{"formula": "Hf3Pd", "sg": "P4/mmm", "xc": "HSE12", "near-Fermi-level density of states (DOS, window half-width ≈ 0.4 eV) [states/eV per atom]": 0.795}
{"formula": "Ge2Te2SSe", "sg": "Cm", "xc": "rVV10", "near-Fermi-level density of states (DOS, window half-width ≈ 0.4 eV) [states/eV per atom]": 0.408, "highest Gamma-point phonon wavenumber of the calculated cell [cm-1]": 348.1, "mixing energy relative to Ge2S3Se and Ge2Te3Se in the Cm structure [meV atom⁻¹]": 13.92}
{"formula": "NbPtMo2S8", "sg": "P-6m2", "xc": "r²SCAN+D3(BJ)", "near-Fermi-level density of states (DOS, window half-width ≈ 0.4 eV) [states/eV per atom]": 0.384, "Voigt–Reuss–Hill shear modulus [GPa]": 28.02, "E_Hill [GPa]": 71.53, "elastic modulus C11 [GPa]": 174.1, "elastic modulus C12 [GPa]": 71.20, "elastic modulus C13 [GPa]": 12.94}
{"formula": "Ca8SnGeP2", "sg": "I4/mmm", "case": "under 3 GPa", "xc": "DFT-PBEsol", "near-Fermi-level density of states (DOS, window half-width ≈ 0.4 eV) [states/eV per atom]": 0.377}
{"formula": "Cd5Sn3Se8", "sg": "R-3m", "xc": "r²SCAN+rVV10", "near-Fermi-level density of states (DOS, window half-width ≈ 0.4 eV) [states/eV per atom]": 0.136}
{"formula": "Ba2Sr3Pt", "sg": "C2/m", "xc": "r²SCAN+SOC", "near-Fermi-level density of states (DOS, window half-width ≈ 0.4 eV) [states/eV per atom]": 0.953}
{"formula": "WVZrSnS8", "sg": "P-1", "xc": "DFT-r2SCAN", "near-Fermi-level density of states (DOS, window half-width ≈ 0.4 eV) [states/eV per atom]": 0.463}
{"formula": "NiPdZn10", "sg": "C2/m", "xc": "HISS", "near-Fermi-level density of states (DOS, window half-width ≈ 0.4 eV) [states/eV per atom]": 0.201}
{"formula": "TaNb2V2", "sg": "Cmcm", "xc": "HSE12", "remark": "doubtful: it relaxed to a cell whose proportions differ from the given one's by over 8%", "near-Fermi-level density of states (DOS, window half-width ≈ 0.4 eV) [states/eV per atom]": 0.962, "mixing energy relative to Ta3V2 and Nb3V2 in the I4/mmm structure [meV atom⁻¹]": 2.676}
{"formula": "Zr2Ag2AlGa", "sg": "P-6m2", "xc": "DFT-HSE06", "near-Fermi-level density of states (DOS, window half-width ≈ 0.4 eV) [states/eV per atom]": 0.488}
{"formula": "Y4CuAg3Sn2", "sg": "Cm", "xc": "GAM", "remark": "doubtful: it relaxed to a cell whose proportions differ from the given one's by over 8%", "near-Fermi-level density of states (DOS, window half-width ≈ 0.4 eV) [states/eV per atom]": 0.735, "mixing energy relative to Y2Cu2Sn and Y2Ag2Sn in the Cmmm structure [meV atom⁻¹]": 15.38}
{"formula": "LaSc5N6", "sg": "P-3m1", "xc": "WC", "near-Fermi-level density of states (DOS, window half-width ≈ 0.4 eV) [states/eV per atom]": 0.081}